Simulation summary

Q: What does PBEsol give for Al<sub>3</sub>ScInN<sub>5</sub> (R3m, No. 160) (remark: without LO-TO splitting)?
A: The highest-frequency Γ mode without LO–TO splitting is 805 cm⁻¹.

Task: estimate the r²SCAN result for wurtz-stannite Cu<sub>2</sub>MgSiS<sub>4</sub> (+1.5% biaxial strain in the (001) plane, other dimensions held) (remark: without LO-TO splitting).
Answer: highest-frequency Γ mode without LO–TO splitting 500 cm⁻¹

Task: estimate the PET-MAD-S 1.6 (machine-learned potential) result for In<sub>6</sub>P<sub>3</sub>As<sub>2</sub>Sb (P3m1, No. 156) (remark: without LO-TO splitting).
Answer: highest-frequency Γ mode without LO–TO splitting 320 cm⁻¹

Task: estimate the PBEsol result for Lu<sub>2</sub>MgO<sub>4</sub> (Cmce, No. 64) (remark: without LO-TO splitting).
Answer: highest-frequency Γ mode without LO–TO splitting 699 cm⁻¹

Q: What does r²SCAN give for Sn2Ge2STe3 (R3m) (remark: without LO-TO splitting)?
A: The highest-frequency Γ mode without LO–TO splitting is 211 cm⁻¹.

Q: What does PBEsol give for MgBa<sub>2</sub>S<sub>2</sub>I<sub>2</sub> (I4/mmm, No. 139) (remark: without LO-TO splitting)?
A: The highest-frequency Γ mode without LO–TO splitting is 362 cm⁻¹.

Q: What does PET-OMAD-S (machine-learned potential) give for TaAgCl<sub>6</sub> (R-3, No. 148) (at 0.5 GPa) (remark: without LO-TO splitting)?
A: The highest-frequency Γ mode without LO–TO splitting is 368 cm⁻¹.

Q: What does r²SCAN give for Lu3CuO6 (P-1) (+1% uniaxial strain along [100]) (remark: without LO-TO splitting)?
A: The highest-frequency Γ mode without LO–TO splitting is 647 cm⁻¹.

Q: What does PET-MAD-S 1.6 (machine-learned potential) give for Zn<sub>2</sub>Mg<sub>2</sub>S<sub>3</sub>Te (P3m1, No. 156) (at 4 GPa) (remark: without LO-TO splitting)?
A: The highest-frequency Γ mode without LO–TO splitting is 433 cm⁻¹.

Q: What does r²SCAN give for WHfSi<sub>2</sub>C<sub>4</sub> (P3m1, No. 156) (remark: without LO-TO splitting)?
A: The highest-frequency Γ mode without LO–TO splitting is 765 cm⁻¹.

Q: What does optPBE-vdW give for MgTiCu4 (F-43m) (remark: without LO-TO splitting)?
A: The highest-frequency Γ mode without LO–TO splitting is 324 cm⁻¹.

Q: What does SevenNet-0 (machine-learned potential) give for NiCaSi<sub>2</sub> (R3m, No. 160) (remark: without LO-TO splitting)?
A: The highest-frequency Γ mode without LO–TO splitting is 365 cm⁻¹.